film of triclinic In4Sn3O12(001) on β-BeO2H2(101); r2SCAN+rVV10 with HSE06 band edges; valence offset (film less substrate) 0.41 eV; conduction offset (film less substrate) -4.41 eV
Pd3Sn on 6H-SiC(000-1); r2SCAN with HSE06 band edges (remark: this method failed its lab check); electron barrier 0.90 eV; hole barrier 2.01 eV